rhombohedral Hf₂Cu₃Ga intermetallic (#166)
functional: OFR2
remark: doubtful: it includes the strain energy of another functional's geometry
E_form: -0.24 eV atom⁻¹

Pt5SiAs (P4/mmm)
functional: r2SCAN meta-GGA
E_form: -0.25 eV atom⁻¹